Simulation summary

TaZr4C4 [I4/m] by r2SCAN => density of states within about 0.2 eV of the Fermi level 0.464 states/eV per atom
Cd4RhLa2Ge2 [I4/mmm] by BEEF-vdW => density of states within about 0.2 eV of the Fermi level 0.515 states/eV per atom